Calculated properties

film of SrO2(001) (I4/mmm) on AlF3(01-12) (R-3c) / r²SCAN+rVV10 / interface separation energy: 0.374 J/m2 / closest atomic contact across the interface: 2.53 Å / dipole potential step across the interface: 0.0172 eV
film of SrTiO3(100) (Pm-3m) on Rb2Se3(010) (Cmc21) / r²SCAN+rVV10 / interface separation energy: 0.762 J/m2 / closest atomic contact across the interface: 2.73 Å / dipole potential step across the interface: 1.76 eV